Calculations on BiCuOI₂ (No. 129) with r²SCAN+rVV10 yield an atomic volume of 25.1 Å3/atom.
Calculations on SmCd₂Ga₂ (No. 51) with r²SCAN yield an atomic volume of 21.4 Å3/atom.
Calculations on MnPdF₄ (No. 3) with r²SCAN+U yield an atomic volume of 13.3 Å3/atom.
With PBE, we obtain for Pd₃Ga (No. 194) an atomic volume of 15.1 Å3/atom.